DFT results

* (110)-oriented Ru$_{4}$RhPt$_{3}$ surface (No. 99), d$_{slab}$ = 5.7 Å: PBEsol electronic density of states near the Fermi level (within about 0.2 eV) 1.288 states/eV per atom
* ordered Ga$_{0.5}$In$_{0.5}$As (No. 26): HSE06 cell parameter a 4.145 Å, cell parameter along the b axis 7.215 Å, cell parameter along the c axis 6.837 Å, ρ$_{calc}$ 5.431 g/cc, average nearest-neighbor distance ⟨d$_{NN}$⟩ 2.505 Å, shortest nearest-neighbor distance 2.458 Å
* Co$_{6}$Fe$_{3}$Al$_{2}$In (No. 71): HSE06 V/N 12.5 Å^3/atom
* (001)-oriented Sc$_{6}$AlN$_{7}$ surface (No. 12), d$_{slab}$ = 13.8 Å: HSEsol theoretical energy band gap 1.38 eV